First-principles data

Q: What does B3LYP-D4/C-PCM give for the intermediate on the aqueous pathway for V–O bond cleavage by HF plus H3O⁺ in the VO(OH)2–OVO(OH)2 cluster representing V2O5 (3 further explicit waters, etchant at 1 mol/L, its parts already together, a path on which the metal first binds the new group; at this point: with the bond whole and a new group other than water on the metal)?
A: The distance between the central V and the leaving O is 1.803 Å, the V–F distance to the incoming group is 1.781 Å and the angle between the newly bound group and the leaving group at the reaction center is 110 °.